Calculated properties

Mg2Si (space group Pnma) / r2SCAN with spin–orbit coupling (remark: The undoped crystal's own electrons and holes change the coefficient by 10 μV/K or more up to 10²¹ per cm³ at 300 K, up to 10²¹ at 600 K and up to 10²¹ at 900 K, and the second set's often at heavier doping and lower temperature too. Those values hang on the overlap, and on giving electrons and holes the same relaxation time. r2SCAN can close a real gap) / undoped Seebeck coefficient (c, 300 K) 5 μV/K / undoped Seebeck coefficient (c, 600 K) 1 μV/K / undoped Seebeck coefficient (c, 900 K) -4 μV/K